Computed values

Q: What does DFT-PBEsol give for the (0001) facet of indium telluride In$_{2}$Te (P$\bar{3}$m1) (16.6 Å film)?
A: The surface formation energy is 0.4 J m-2.

Q: What does DFT-HSE06 give for the nickel rhodium sulfide NiRh$_{2}$S$_{4}$ (I4$_{1}$/amd)?
A: The electronic DOS in a window of about ±0.4 eV centered on the Fermi energy is 0.435 states/eV per atom.

Task: estimate the DFT-HSE06 result for a Zn-for-Al substitution (Zn$_{Al}$) (site 3 of 3) in Sr-Al compound SrAl$_{12}$ (C2/m) (1 in 24).
Answer: ΔE$_{sub}$ 0.0 eV

Q: What does DFT-PBEsol give for an Ag-for-In substitution (Ag$_{In}$) (14-fold site) in Sr-Sc-In compound SrSc$_{2}$In$_{3}$ (P4/mmm) (1 in 12)?
A: The electronic DOS in a window of about ±0.4 eV centered on the Fermi energy is 0.708 states/eV per atom.

Q: What does SG4 give for the (100) surface of YAuO (P4/nmm) (9.5 Å film)?
A: The electron affinity χ is 3.4 eV.

Q: What does WC give for B7N4P3 (Imm2) (remark: doubtful: it includes the strain energy of another functional's geometry)?
A: The formation energy from the elements is -0.7 eV per atom.

Q: What does DFT-r2SCAN give for a neutral Se-site vacancy (V$_{Se}$) (site 2 of 2) in Pb$_{2}$SeTe (C2/m) (36-atom cell, from the pure elements)?
A: The E$_{f}$ is 2.7 eV.

Q: What does DFT-PBEsol give for the L12 Fe$_{3}$Ni (111) surface (8.0 Å film)?
A: The spin polarisation near the Fermi level is -37.59 % and the maximum spin magnetic moment on a single atom is 2.637 Bohr magnetons.

Q: What does r²SCAN+D4 give for the (11-20) surface of HgZnO2 (R-3m) (9.6 Å film)?
A: The surface formation energy is 0.7 J m-2.

Task: estimate the vdW-DF-cx result for neutral antisite Nb on the Ta sublattice (Nb$_{Ta}$) in Ti-Ta-Nb-Ru compound TiTaNbRu$_{3}$ (P4mm) (24-atom cell, from the pure elements) (remark: doubtful: it includes the strain energy of another functional's geometry).
Answer: E$_{f}$ 0.4 eV

Task: estimate the PET-MAD-S 1.6 (machine-learned potential) result for the (110) surface of IrRhIn2 (Fm-3m) (6.8 Å film).
Answer: surface formation energy 1.4 J m-2

Q: What does DFT-HSE06 give for a neutral Ag-site vacancy (V$_{Ag}$) (next to 2 Ag and 11 Co) in Co-Ni-Ag compound Co$_{5}$NiAg$_{2}$ (Cm) (24-atom cell, from the pure elements) (remark: doubtful: it includes the strain energy of another functional's geometry)?
A: The E$_{f}$ is -0.1 eV.

Q: What does AFQMC give for N$_{8}$Si$_{5}$Sn (F$\bar{4}$3m)?
A: The cohesive energy (E$_{coh}$) is 5.584 eV per atom.

Task: estimate the DFT-r2SCAN result for As$_{4}$La$_{8}$PSe$_{3}$ (R$\bar{3}$m).
Answer: electronic DOS in a window of about ±0.4 eV centered on the Fermi energy 0.347 states/eV per atom

Task: estimate the r²SCAN+D3(BJ)-ATM result for the (110) facet of Sc-Au-Ga compound Sc$_{4}$AuGa$_{3}$ (P4/mmm) (4.7 Å film).
Answer: electronic DOS in a window of about ±0.2 eV centered on the Fermi energy 1.124 states/eV per atom

Q: What does mTASK give for the (001) surface of SnSSe (F-43m) (10.6 Å film)?
A: The electron affinity χ is 4.6 eV.

Task: estimate the r²SCAN+D3(BJ)-ATM result for the titanium nitride Ti$_{6}$N$_{5}$ (C2/m).
Answer: electronic DOS in a window of about ±0.4 eV centered on the Fermi energy 0.405 states/eV per atom

Q: What does DFT (LDA) give for neutral antisite Mo on the Nb sublattice (Mo$_{Nb}$) (next to 6 Se) in MoNbSSe$_{3}$ (Pmm2) (24-atom cell)?
A: The electronic DOS in a window of about ±0.4 eV centered on the Fermi energy is 0.475 states/eV per atom.

Task: estimate the DFT-r2SCAN result for Mg substituting for Ti in TiAgZn6 (P4/mmm) (1 in 4).
Answer: a-axis length 4.083 Å, cell parameter along the c axis 7.122 Å, mean distance between the dopant and its 12 nearest neighbours 2.805 Å and ΔV$_{atom}$/V$_{atom}$ 0.955 %

Task: estimate the DFT-r2SCAN result for the As$_{2}$CuMn$_{2}$O$_{8}$ (001) surface (P$\bar{1}$) (6.2 Å film).
Answer: surface formation energy 0.4 J m-2

Q: What does DFT-r2SCAN give for the (110) facet of Fe-Ni-Zn compound FeNiZn$_{2}$ (P4/mmm) (5.5 Å film)?
A: The electronic DOS in a window of about ±0.2 eV centered on the Fermi energy is 0.602 states/eV per atom, the spin polarisation near the Fermi level is -33.95 % and the maximum spin magnetic moment on a single atom is 2.941 Bohr magnetons.

Task: estimate the SOGGA result for a neutral Al-site vacancy (V$_{Al}$) (site 2 of 2) in lutetium aluminum oxide Lu$_{3}$AlO$_{6}$ (R$\bar{3}$) (40-atom cell, from the pure elements) (remark: doubtful: it includes the strain energy of another functional's geometry).
Answer: E$_{f}$ 11.9 eV

Task: estimate the DFT-PBEsol result for the (100) surface of Mg5In (Amm2) (8.1 Å film).
Answer: surface formation energy 0.7 J m-2

Task: estimate the optB86b-vdW result for a Pb-for-Bi substitution (Pb$_{Bi}$) in Yb-Ag-Bi compound YbAgBi (P6$_{3}$mc) (1 in 12) (remark: doubtful: it includes the strain energy of another functional's geometry).
Answer: ΔE$_{sub}$ 0.5 eV